NbPtAl (F-43m) (temperature: 300, bands: hse06, doping: 20) was studied in r2SCAN's bands fitted to HSE06's (with spin-orbit coupling), where its Eg used (HSE06+SOC, < 0 for band overlap) equals 0.50 eV.